First-principles data

Formula; Method; Interface energy [J/m²]
Zr5Ge3/Ge(110) interface; r2SCAN; 0.72